crystal & symmetry & case & functional & result \\
\hline
Li14P2N6O3 & P-3 & +2.4% biaxial strain in the (0001) plane & TPSS & theoretical lowest direct bandgap 4.101 eV \\
NiRh$_2$Ti$_3$ & P$\bar{3}$m1 & - & PET-OMat-S (machine-learned potential) & formation enthalpy -0.60 eV per atom \\
palmierite-type Ba$_3$Nb$_2$O$_8$ & R$\bar{3}$m & (0001) plane strained biaxially by -1% & DFT-r2SCAN & electron effective mass m* 0.45 mₑ \\
Rb2MoOCl5 & I4mm & +2% biaxial strain in the (110) plane & OFR2 & magnetic moment 0.11 μB per atom \\